PBE force theorem, mean field run on LiCo5 (C2/m), transition: Curie finished: Curie temperature T_C in the mean-field approximation (force theorem) = 1719 K
PBE force theorem, mean field run on Co3V3O8 (R-3m), transition: Curie finished: Curie temperature T_C in the mean-field approximation (force theorem) = 696 K
PBE force theorem, mean field run on Ni11Zn (C2/m), transition: Curie finished: Curie temperature T_C in the mean-field approximation (force theorem) = 325 K
PBE force theorem, mean field run on AlMnSi (P4/nmm), transition: Curie finished: Curie temperature T_C in the mean-field approximation (force theorem) = 708 K
PBE force theorem, mean field run on Ba2CrO6Ru (P63mc), transition: Curie finished: Curie temperature T_C in the mean-field approximation (force theorem) = 981 K
PBE force theorem, mean field run on CrO3Ti (R3c), transition: Curie finished: Curie temperature T_C in the mean-field approximation (force theorem) = 560 K
PBE force theorem, mean field run on Fe9Si2Ti7 (R-3m), transition: Curie finished: Curie temperature T_C in the mean-field approximation (force theorem) = 1044 K
PBE force theorem, mean field run on Co17Lu2 (R-3m), transition: Curie finished: Curie temperature T_C in the mean-field approximation (force theorem) = 1501 K
PBE force theorem, mean field run on Co5Y (Imma), transition: Curie finished: Curie temperature T_C in the mean-field approximation (force theorem) = 1277 K